DFT results

At the r2SCAN on HSE06 geometries level, Ir incorporated on the Al sublattice in wurtzite AlN (P6<sub>3</sub>mc, No. 186) (charge -2, spin 1, about C3v symmetry, nucleus: N with 4 Al at 1.87 to 1.92 Å, 3.44 Å from the atom with the most spin, mean of 6 alike) (remark: in a test radical the isotropic part was over 25% off the all-electron value) shows an isotropic hyperfine parameter A<sub>iso</sub> of ¹⁴N of 1.12 MHz and a nitrogen-14 anisotropic hyperfine parameter (A∥ − a)/2 of 0.31 MHz.
At the DD-PBE0 on HSE06 geometries level, the B vacancy paired with C incorporated on the B sublattice in BN (F-43m, No. 216) (charge -1, spin 1/2, about Cs symmetry, nucleus: N with 4 B at 1.56 to 1.59 Å, 2.44 Å from the atom with the most spin, mean of 2 alike) shows an isotropic hyperfine parameter A<sub>iso</sub> of ¹⁴N of 7.94 MHz, a nitrogen-14 anisotropic hyperfine parameter (A∥ − a)/2 of 2.56 MHz, a C<sub>Q</sub>(¹⁴N) of 0.15 MHz and a spin density integrated over the atom's Voronoi cell of 0.040 electrons.